Simulation summary

* an extra Br atom in amorphous Ta2N, mean over cells, at the most stable site: DFT-r2SCAN (remark: a most stable site has a host atom moved to another place, and a lower one may have been missed; a learned potential made the glass) distance from Br to the nearest host atom 2.58 Å, coordination number of Br 7